DFT results

a-InGaZnO$_{4}$ at a low density of 4.75 g/cm³, Ga atom (bonded to 4 O; 3.72 Å from the defect) at interstitial H (charge -1; as a hydroxyl; nearest metals In at 2.7 Å, In at 2.8 Å, In at 2.8 Å, Ga at 2.8 Å and Ga at 2.9 Å) by r²SCAN (remark: not checked against measurements; a learned potential made the glass; it may ionize in a larger cell; metals trap two of the electrons, and in HSE06 such forms are almost never as stable as charge +1; includes a lasting rearrangement of the glass; without the cell's charged background, about 0.2 eV higher per unit of positive charge; with the core hole its sign may differ) => initial-state chemical shift of the Ga 1s binding energy from its mean in the defect-free film -0.29 eV, defect-induced initial-state shift in the Ga 1s binding energy of the same atom 0.19 eV
amorphous oxide with a metal composition of In:Ga:Zn = 1:1:2, Ga atom (bonded to 4 O; 3.29 Å from the defect) at an O vacancy holding one H (charge -1; as H on metal; the missing O was bonded to 1 Ga and 2 Zn; nearest metals Zn at 1.6 Å, Zn at 1.9 Å, Ga at 2.0 Å, Zn at 2.9 Å and Ga at 3.3 Å) by r²SCAN (remark: not checked against measurements; a learned potential made the glass; it may ionize in a larger cell; metals trap two of the electrons, and in HSE06 such forms are almost never as stable as charge +1; without the cell's charged background, about 0.2 eV higher per unit of positive charge; with the core hole its sign may differ) => initial-state chemical shift of the Ga 1s binding energy from its mean in the defect-free film 0.03 eV, defect-induced initial-state shift in the Ga 1s binding energy of the same atom 0.10 eV
Ga$_{2}$O$_{3}$ in the amorphous state, Ga atom (bonded to 4 O; 3.69 Å from the defect) at an O vacancy holding one H (charge +1; as H on metal; the missing O was bonded to 3 Ga; nearest metals Ga at 1.8 Å, Ga at 2.0 Å, Ga at 2.3 Å, Ga at 3.1 Å and Ga at 3.2 Å) by r²SCAN (remark: not checked against measurements; a learned potential made the glass; without the cell's charged background, about 0.2 eV higher per unit of positive charge; with the core hole its sign may differ) => initial-state chemical shift of the Ga 1s binding energy from its mean in the defect-free film -0.02 eV, defect-induced initial-state shift in the Ga 1s binding energy of the same atom -0.34 eV
amorphous oxide with a metal composition of In:Ga:Zn = 1:1:4, Ga atom (bonded to 4 O; 3.23 Å from the defect) at an O vacancy holding one H (charge -1; as H on metal; the missing O was bonded to 1 In, 1 Ga and 2 Zn; nearest metals Zn at 1.6 Å, In at 1.6 Å, Zn at 2.1 Å, Zn at 2.4 Å and Ga at 2.9 Å) by r²SCAN (remark: not checked against measurements; a learned potential made the glass; it may ionize in a larger cell; metals trap two of the electrons, and in HSE06 such forms are almost never as stable as charge +1; without the cell's charged background, about 0.2 eV higher per unit of positive charge; with the core hole its sign may differ) => initial-state chemical shift of the Ga 1s binding energy from its mean in the defect-free film 0.24 eV, defect-induced initial-state shift in the Ga 1s binding energy of the same atom -0.24 eV
amorphous oxide with a metal composition of In:Ga:Zn = 4:2:3, Ga atom (bonded to 4 O; 3.34 Å from the defect) at an O vacancy holding two H (charge +2; as one H on metal and a hydroxyl; the missing O was bonded to 4 In; nearest metals In at 2.1 Å, In at 2.3 Å, In at 2.6 Å, In at 2.6 Å and In at 3.3 Å) by r²SCAN (remark: not checked against measurements; a learned potential made the glass; without the cell's charged background, about 0.2 eV higher per unit of positive charge; with the core hole its sign may differ) => initial-state chemical shift of the Ga 1s binding energy from its mean in the defect-free film 0.27 eV, defect-induced initial-state shift in the Ga 1s binding energy of the same atom 0.06 eV
a-InGaO (In:Ga = 1:1), Ga atom (bonded to 5 O; 3.32 Å from the defect) at an O vacancy (charge 0; the missing O was bonded to 3 In and 1 Ga; nearest metals Ga at 1.8 Å, In at 1.8 Å, In at 2.2 Å, In at 2.5 Å and Ga at 3.3 Å) by r²SCAN (remark: not checked against measurements; a learned potential made the glass; with the core hole its sign may differ) => initial-state chemical shift of the Ga 1s binding energy from its mean in the defect-free film 0.37 eV, defect-induced initial-state shift in the Ga 1s binding energy of the same atom 0.14 eV
amorphous oxide with a metal composition of In:Ga:Zn = 2:2:1, Ga atom (bonded to 5 O; 4.00 Å from the defect) at interstitial H (charge +1; as a hydroxyl; nearest metals Zn at 2.4 Å, In at 2.4 Å, Zn at 2.6 Å, Ga at 2.7 Å and Zn at 2.9 Å) by r²SCAN (remark: not checked against measurements; a learned potential made the glass; without the cell's charged background, about 0.2 eV higher per unit of positive charge; with the core hole its sign may differ) => initial-state chemical shift of the Ga 1s binding energy from its mean in the defect-free film -0.28 eV, defect-induced initial-state shift in the Ga 1s binding energy of the same atom -0.09 eV
amorphous oxide with a metal composition of In:Ga:Zn = 2:3:1, Ga atom (bonded to 5 O; 3.55 Å from the defect) at an O vacancy holding one H (charge +1; as H on metal; the missing O was bonded to 1 In and 2 Ga; nearest metals Ga at 1.7 Å, In at 2.0 Å, Ga at 2.8 Å, Ga at 2.9 Å and Ga at 3.3 Å) by r²SCAN (remark: not checked against measurements; a learned potential made the glass; without the cell's charged background, about 0.2 eV higher per unit of positive charge; with the core hole its sign may differ) => initial-state chemical shift of the Ga 1s binding energy from its mean in the defect-free film -0.66 eV, defect-induced initial-state shift in the Ga 1s binding energy of the same atom -0.13 eV